First-principles data

hexagonal BaCaCO3F2 (#194); DFT (r2SCAN); lowest q = 0 optical phonon frequency ν_opt (minus sign if imaginary): 64.77 cm⁻¹; direction-averaged optical dielectric constant: 2.684; orientationally averaged refractive index in the long-wavelength limit: 1.638; Δn (n_e − n_o): -0.090
Zr6Al3CN2 (C2/m); hybrid DFT (HSE06); lowest q = 0 optical phonon frequency ν_opt (minus sign if imaginary): 125.7 cm⁻¹
monoclinic InSbS3 (#12); PET-OMAD-S+D3(BJ) (machine-learned potential); lowest q = 0 optical phonon frequency ν_opt (minus sign if imaginary): 24.39 cm⁻¹
V2TaSn (Cmcm), -0.75% biaxial strain in the (001) plane; DFT (r2SCAN); lowest q = 0 optical phonon frequency ν_opt (minus sign if imaginary): 88.23 cm⁻¹